SnF4(001) [I4/mmm] covered by Co2FeAl(100) [Fm-3m] by r2SCAN+rVV10 (remark: this method failed a lab check: work of separation) -> ideal work of separation (W_sep) 1.40 J/m2
β-Al0.5In0.25Ga1.25O3/β-Al1.5Ga0.5O3 on β-AlGaO3(010) by a dielectric-dependent hybrid + spin-orbit coupling -> conduction-band offset (second layer minus the first layer) 1.39 eV, theoretical bandgap of the first layer 5.25 eV, theoretical bandgap of the second layer 6.93 eV
Zr3GeO8(001) [I-42m]/GaN(10-10) [P6_3mc] by r2SCAN+rVV10 with HSE06 band edges -> valence-band offset (film minus the substrate) -1.98 eV, conduction-band offset (film minus the substrate) 0.537 eV
GaAs(110) [F-43m]/IrP3(110) [Im-3] by r2SCAN+rVV10 with HSE06 band edges -> valence-band offset (film minus the substrate) -0.904 eV, conduction-band offset (film minus the substrate) -0.293 eV
K2Te(111) [Fm-3m] covered by Cu(111) [Fm-3m] by r2SCAN+rVV10 (remark: this method failed a lab check: work of separation) -> ideal work of separation (W_sep) 0.547 J/m2
Fm-3m NaI(110) on Cc Cu2GeSe3(010) by r2SCAN+rVV10 -> ideal work of separation (W_sep) 0.277 J/m2, shortest interatomic distance across the interface 2.73 angstrom, interface dipole Δ -0.505 eV
LaAlO3(10-11) [R-3c] covered by IrO2(101) [P4_2/mnm], lattice match 3 by r2SCAN+rVV10 (remark: this method failed a lab check: work of separation) -> ideal work of separation (W_sep) 1.74 J/m2
Ba2CaWO6(001) [I4/m] covered by MgO(100) [Fm-3m] by r2SCAN+rVV10 -> ideal work of separation (W_sep) 1.71 J/m2, shortest interatomic distance across the interface 2.11 angstrom, interface dipole Δ 0.341 eV